Simulation summary

formula	system	method	remark	isotropic ¹¹⁵In hyperfine coupling [MHz]	principal ¹¹⁵In hyperfine value (smallest in size) [MHz]	principal ¹¹⁵In hyperfine value (middle in size) [MHz]	principal ¹¹⁵In hyperfine value (largest in size) [MHz]
amorphous In-Ga-Zn oxide (In:Ga:Zn = 1:1:2)	In atom (neighbours O at 2.02, 2.03, 2.09 and 2.13 Å; nearest metal Zn at 3.19 Å; 5.48 Å from the defect) at an O vacancy with one H 3.4 Å away (charge 0; as H on metal; the missing O was bonded to 1 Ga and 3 Zn; the metals nearest to the vacant site are Zn at 1.8 Å, Ga at 1.8 Å, Zn at 2.9 Å, Zn at 3.4 Å and Zn at 3.4 Å)	HSE06 on r2SCAN geometries	not checked against measurements; a learned potential made the glass; this method's Ga and In couplings were 30 to 70% too small in two measured radicals; the isotropic part lacks core polarization; this form is never the stable one in HSE06	39.3	37.5	37.7	42.6
amorphous In-Ga-O with In:Ga = 1:2	In atom (neighbours O at 2.09, 2.14, 2.14, 2.17 and 2.26 Å; nearest metal Ga at 3.07 Å; 6.3 Å from the defect) at an O vacancy holding one H (charge 0; as H on metal; the missing O was bonded to 2 In and 2 Ga; nearest metals Ga at 1.8 Å, In at 2.0 Å, In at 2.3 Å, Ga at 2.5 Å and Ga at 3.7 Å)	r2SCAN	not checked against measurements; a learned potential made the glass; it may ionize in a larger cell; this method's Ga and In couplings were 30 to 70% too small in two measured radicals; the isotropic part lacks core polarization; this form is never the stable one in HSE06	70.1	69.2	69.7	71.4
amorphous InGaZnO4 (cooled at 270 K/ps)	In atom (neighbours O at 2.07, 2.13, 2.16, 2.21, 2.33 and 2.34 Å; nearest metal In at 3.03 Å; 5.02 Å from the defect) at an O vacancy holding one H (charge 0; as H on metal; the missing O was bonded to 1 In, 1 Ga and 2 Zn; nearest metals Ga at 1.8 Å, Zn at 1.9 Å, Zn at 2.2 Å, In at 2.4 Å and Zn at 3.4 Å)	LAK on r2SCAN geometries	not checked against measurements; a learned potential made the glass; it may ionize in a larger cell; the isotropic part lacks core polarization; this form is never the stable one in HSE06	60.0	59.3	59.4	61.4